| Compound | Symmetry | Case | Method | Remark | Result |
|---|---|---|---|---|---|
| titanium disilicide | Fddd | random vacancies on the Ti sublattice, c = 6.2/100 per lattice site, or 19% relative to Ti sites only | r2SCAN on PBEsol geometries | - | rough share of the projected density of states at the Fermi level (on Ti) 75 %; rough share of the projected density of states at the Fermi level (on Si) 25 % |
| cobalt disilicide | Fm-3m | randomly distributed substitutional C on Si sites, c = 12.1/100 per lattice site, or 18% relative to Si sites only | r2SCAN on PBEsol geometries | the lattice partly rebuilt itself on relaxing; not fully relaxed | rough share of the projected density of states at the Fermi level (on Co) 80 %; rough share of the projected density of states at the Fermi level (on Si) 15 %; rough share of the projected density of states at the Fermi level (on C) 5 % |
| MoSi2 | I4/mmm | randomly placed Mo vacancies, 12.2 per 100 lattice sites, or 37% of the Mo sites | r2SCAN on PBEsol geometries | many defects may have changed form on relaxing | rough share of the projected density of states at the Fermi level (on Mo) 60 %; rough share of the projected density of states at the Fermi level (on Si) 40 % |
| WSi2 | I4/mmm | randomly placed B atoms on Si sites, 3.2 per 100 lattice sites, or 5% of the Si sites | r2SCAN on PBEsol geometries | - | rough share of the projected density of states at the Fermi level (on W) 93 %; rough share of the projected density of states at the Fermi level (on Si) 7 %; rough share of the projected density of states at the Fermi level (on B) 1 % |